Ge13Si in R3 was studied in GGA-PBEsol, where its calculated ε(lowest unoccupied) − ε(highest occupied) equals 0.152 eV.

La$_\text{Ba}$ (site 2 of 2) in Ba$_{2}$SiTe$_{4}$ in P2$_{1}$/m, monoclinic (1 out of 8) was studied in HSE06 hybrid DFT, where its calculated ε(lowest unoccupied) − ε(highest occupied) equals 0.000 eV.